Formula, Case, Method, Remark, ¹⁷O NMR quadrupolar coupling parameter C_Q [MHz]
a-InGaZnO4 at a low density of 4.75 g/cm³, "O atom (bonded to 1 In, 1 Ga and 2 Zn; 2.41 Å from the defect) at interstitial H (charge -1; as H on metal; nearest metals In at 1.9 Å, Zn at 1.9 Å, In at 2.3 Å, Ga at 3.1 Å and In at 3.3 Å)", LAK on r2SCAN geometries, such values missed their lab check; a learned potential made the glass; usually not the lowest form at this charge; includes a lasting rearrangement of the glass, -2.45